We ran r2SCAN+U on orthorhombic Co₂IrO₄ (Imma, No. 74) and found that its density is 7.99 g/cm³ and its energy above competing phases is 68 meV/atom. We ran r2SCAN on the (110) face of cubic Ir₆ScSn (Fm3̄m, No. 225) and found that its work function is 4.52 eV. We ran r2SCAN on orthorhombic Si₂Tl₅ (Pmm2, No. 25) and found that its magnetic moment is 0.00 μB per atom. We ran r2SCAN on orthorhombic RuSi₆V₂ (Fddd, No. 70) and found that its shear modulus is 164 GPa and its Young's modulus is 387 GPa. When triclinic CuNi₂O₅Pt (P1̄, No. 2) is calculated with r2SCAN+U, the magnetic moment is 0.00 μB per atom. When tetragonal Co₉Cu₃O₁₆ (P4̄m2, No. 115) is calculated with r2SCAN+U, the formation energy is -1.15 eV per atom. We ran r2SCAN on orthorhombic BCCr₂ (Cmcm, No. 63) and found that its formation energy is -0.20 eV per atom. We ran HSE06 on monoclinic Li₃Mn₂N₆YZr₂ (Cm, No. 8) and found that its calculated least direct gap is 2.62 eV.